initially bare Cu(111), after adding 9.1 Cl per nm², one impact of a neutral 25 eV Ar atom, incident along the normal, on a line that passes 0.30 Å from Cu 0.5 Å below the top and 1.30 Å from Cu 2.5 Å below the top, slab at 0 K, depths below the host's highest atom, negative above it by r2SCAN molecular dynamics (remark: one trajectory, not a mean) -> kinetic energy of the slab (at 165.8 fs) 6.19 eV
rearranged amorphous Si3N4 with NH2 and NH groups, one impact of a neutral 5 eV H atom, incident along the normal, on a line that passes 1.12 Å from N 4.2 Å below the top and 0.41 Å from Si 5.2 Å below the top, slab at 0 K, depths below the host's highest atom, negative above it by r2SCAN molecular dynamics (remark: the total energy wasn't well conserved; one trajectory, not a mean; a learned potential made the glass) -> kinetic energy of the slab (at 12.5 fs) 0.01 eV, kinetic energy of the slab (at 14.6 fs) 0.02 eV, kinetic energy of the slab (at 18.1 fs) 0.22 eV, kinetic energy of the slab (at 23.1 fs) 0.40 eV, kinetic energy of the slab (at 34.5 fs) 0.33 eV, kinetic energy of the slab (at 46.3 fs) 0.32 eV
slab of Si0.5Ge0.5(100)-(2×1) with one Cl at each end of every surface dimer, one impact of a neutral 50 eV Ar atom, incident along the normal, aimed at a point 0.1 Å from the middle of the widest gap between the top atoms, on a line that passes 1.85 Å from Ge 1.2 Å below the top and 0.23 Å from Ge 2.5 Å below the top, slab at 0 K, depths below the host's highest atom, negative above it by r2SCAN molecular dynamics (remark: one trajectory, not a mean) -> kinetic energy of the slab (at 26.1 fs) 0.14 eV, kinetic energy of the slab (at 30.4 fs) 0.16 eV, kinetic energy of the slab (at 41.2 fs) 9.57 eV, kinetic energy of the slab (at 88.1 fs) 19.31 eV, kinetic energy of the slab (at 156.6 fs) 3.55 eV, kinetic energy of the slab (at 201.6 fs) 4.64 eV
clean W(110), one impact of a neutral 15 eV Ar atom, incident along the normal, on a line that passes 0.87 Å from W at the top and 0.84 Å from W 2.1 Å below the top, slab at 0 K, depths below the host's highest atom, negative above it by r2SCAN molecular dynamics (remark: one trajectory, not a mean) -> kinetic energy of the slab (at 47.9 fs) 4.27 eV, kinetic energy of the slab (at 59.5 fs) 3.90 eV, kinetic energy of the slab (at 80 fs) 2.14 eV, kinetic energy of the slab (at 89.8 fs) 2.26 eV, kinetic energy of the slab (at 99.5 fs) 2.29 eV, kinetic energy of the slab (at 118.8 fs) 1.65 eV
bare Pt(111), one impact of a neutral 14.3 eV Xe atom, incident at 45° from the normal, on a line that passes 1.72 Å from Pt at the top and 1.99 Å from Pt at the top, slab at 0 K, depths below the host's highest atom, negative above it by r2SCAN molecular dynamics (remark: one trajectory, not a mean) -> kinetic energy of the slab (at 80.5 fs) 0.69 eV, kinetic energy of the slab (at 90.9 fs) 1.75 eV, kinetic energy of the slab (at 127.8 fs) 2.72 eV, kinetic energy of the slab (at 164.5 fs) 2.33 eV, kinetic energy of the slab (at 218 fs) 1.86 eV, kinetic energy of the slab (at 253.7 fs) 1.78 eV
(0001) surface of graphite, one impact of a neutral 14 eV Ar atom, incident at 45° from the normal, on a line that passes 1.42 Å from C at the top and 0.43 Å from C at the top, slab at 0 K, depths below the host's highest atom, negative above it by r2SCAN molecular dynamics (remark: one trajectory, not a mean) -> kinetic energy of the slab (at 1.3 fs) 0.00 eV, kinetic energy of the slab (at 9.2 fs) 0.00 eV, kinetic energy of the slab (at 17.2 fs) 0.04 eV, kinetic energy of the slab (at 25.7 fs) 0.49 eV, kinetic energy of the slab (at 31.5 fs) 1.43 eV, kinetic energy of the slab (at 35.7 fs) 2.24 eV
Mo(110), with half a layer of O in threefold hollows (2×1), one impact of a neutral 25 eV Ar atom, incident along the normal, aimed at a point 0.1 Å from the highest Mo atom, on a line that passes 1.77 Å from O 1.1 Å above the top and 1.78 Å from O 1.1 Å above the top, slab at 0 K, depths below the host's highest atom, negative above it by r2SCAN molecular dynamics (remark: one trajectory, not a mean) -> kinetic energy of the slab (at 144.2 fs) 4.82 eV, kinetic energy of the slab (at 311.1 fs) 5.62 eV
p(2×2)-reconstructed clean Si(100) with buckled dimers, one impact of a neutral 12 eV H atom, incident along the normal, aimed at a point 0.1 Å from the middle of the widest gap between the top atoms, on a line that passes 2.00 Å from Si 1.4 Å below the top and 0.10 Å from Si 2.7 Å below the top, slab at 0 K, depths below the host's highest atom, negative above it by r2SCAN molecular dynamics (remark: one trajectory, not a mean) -> kinetic energy of the slab (at 7.9 fs) 1.69 eV, kinetic energy of the slab (at 9.2 fs) 1.72 eV, kinetic energy of the slab (at 12 fs) 1.56 eV, kinetic energy of the slab (at 13.4 fs) 1.45 eV, kinetic energy of the slab (at 14.8 fs) 1.33 eV, kinetic energy of the slab (at 17.7 fs) 1.07 eV
clean Ru(0001), one impact of a neutral 25 eV Ar atom, incident along the normal, aimed at a point 0.1 Å from the highest Ru atom, on a line that passes 0.10 Å from Ru at the top and 1.48 Å from Ru 2.0 Å below the top, slab at 0 K, depths below the host's highest atom, negative above it by r2SCAN molecular dynamics (remark: one trajectory, not a mean) -> kinetic energy of the slab (at 41.8 fs) 12.11 eV, kinetic energy of the slab (at 53.3 fs) 8.34 eV, kinetic energy of the slab (at 64.5 fs) 10.53 eV, kinetic energy of the slab (at 75.5 fs) 7.95 eV, kinetic energy of the slab (at 121.4 fs) 3.63 eV
rearranged form of amorphous SiO2 with F, one impact of a neutral 5 eV Cl atom, incident along the normal, aimed at a point 0.1 Å from the highest Si atom, on a line that passes 0.89 Å from F 0.8 Å above the top and 0.10 Å from Si 0.4 Å below the top, slab at 0 K, depths below the host's highest atom, negative above it by r2SCAN molecular dynamics (remark: one trajectory, not a mean; a learned potential made the glass) -> kinetic energy of the slab (at 1.3 fs) 0.00 eV, kinetic energy of the slab (at 13.3 fs) 0.01 eV, kinetic energy of the slab (at 25.4 fs) 0.03 eV, kinetic energy of the slab (at 35.2 fs) 0.70 eV, kinetic energy of the slab (at 42.4 fs) 2.00 eV, kinetic energy of the slab (at 70.4 fs) 2.18 eV
bare monoclinic HfO2(-111), one impact of a neutral 50 eV Ar atom, incident along the normal, on a line that passes 0.83 Å from O 1.0 Å below the top and 1.46 Å from Hf 1.5 Å below the top, slab at 0 K, depths below the host's highest atom, negative above it by r2SCAN molecular dynamics (remark: one trajectory, not a mean) -> kinetic energy of the slab (at 380.4 fs) 13.15 eV, kinetic energy of the slab (at 420.8 fs) 12.72 eV
p(2×2)-reconstructed clean Ge(100) with buckled dimers, one impact of a neutral 25 eV Ar atom, incident along the normal, on a line that passes 0.78 Å from Ge 3.0 Å below the top and 1.28 Å from Ge 4.4 Å below the top, slab at 0 K, depths below the host's highest atom, negative above it by r2SCAN molecular dynamics (remark: one trajectory, not a mean) -> kinetic energy of the slab (at 204.5 fs) 3.47 eV
monolayer of MoS2, one impact of a neutral 25 eV H atom, incident along the normal, on a line that passes 1.44 Å from S at the top and 1.89 Å from S at the top, slab at 0 K, depths below the host's highest atom, negative above it by r2SCAN molecular dynamics (remark: one trajectory, not a mean) -> kinetic energy of the slab (at 0.1 fs) 0.00 eV, kinetic energy of the slab (at 1 fs) 0.00 eV, kinetic energy of the slab (at 1.9 fs) 0.00 eV, kinetic energy of the slab (at 2.9 fs) 0.00 eV, kinetic energy of the slab (at 3.8 fs) 0.00 eV, kinetic energy of the slab (at 4.7 fs) 0.00 eV